Computed values

* TlHSnF6 (P1, #1), In_Sn defect, 1-in-4 replacement: PBEsol mean distance from the doped site to its 6 nearest neighbours 2.104 Å, change in volume per atom 4.088 %
* ordered SnSe0.25Te0.75 (P2/c, #13), N_Se defect, 1-in-4 replacement: r2SCAN (remark: doubtful: the cells may differ in a second way, such as a distortion that only some of them made, so their differences needn't come from the stated change) mean distance from the doped site to its 6 nearest neighbours 2.751 Å, change in volume per atom 1.227 %